{"formula": "Si at the Σ9 (221)[1-10] symmetric tilt grain boundary in bcc W", "case": "1.11 solute atoms per nm²", "xc": "DFT-PBEsol", "remark": "the same calculation in r2SCAN missed its lab check", "segregation energy from its most stable site in bulk W (negative if bound) (most stable site) [eV]": -1.96}